Calculated properties

crystal, system, theory, remark, ¹⁷O NMR quadrupolar coupling parameter C_Q [MHz]
amorphous InGaZnO4 (a-InGaZnO4), "O atom (bonded to 2 In and 1 Ga at 1.86 to 2.11 Å), melt-quench model no. 6, without defects", HSE06 on r2SCAN geometries, such values missed their lab check; a learned potential made the glass, 6.14